First-principles data

Zr₃Ta₂WC₆ (P1), silicon incorporated on the carbon sublattice (Si_C) (next to 2 Ta, 1 W and 3 Zr), 1/18 substitution
functional: HSE06 hybrid DFT
density of states within about 0.4 eV of the Fermi level: 0.226 states/eV per atom

ZrRhCuSi₂ (I4̄m2)
functional: HSEsol
density of states within about 0.4 eV of the Fermi level: 0.336 states/eV per atom

Rh₂Ga₂Ge (P3̄m1), silicon incorporated on the gallium sublattice (Si_Ga), 1/12 substitution
functional: r2SCAN+SOC
density of states within about 0.4 eV of the Fermi level: 0.433 states/eV per atom

RhNiAuIn (F4̄3m), cadmium incorporated on the gold sublattice (Cd_Au), 1/8 substitution
functional: vdW-DF3-opt1
density of states within about 0.4 eV of the Fermi level: 0.580 states/eV per atom

Ti₂W₂AlC₃ (P6₃mc), boron incorporated on the carbon sublattice (B_C) (site 1 of 3), 4.17% B-doped
functional: OFR2
density of states within about 0.4 eV of the Fermi level: 0.278 states/eV per atom

AlB2-type VB2 (P6/mmm)
functional: N12
density of states within about 0.4 eV of the Fermi level: 0.409 states/eV per atom

HfMoPt₄Si₆ (Pm)
functional: rev-vdW-DF2
density of states within about 0.4 eV of the Fermi level: 0.279 states/eV per atom

La₂AgAu₃Sn₄ (P4̄m2), neutral silver-on-tin antisite defect (Ag_Sn) (site 2 of 3), 30-atom supercell
functional: DFT (PBEsol)
density of states within about 0.4 eV of the Fermi level: 0.387 states/eV per atom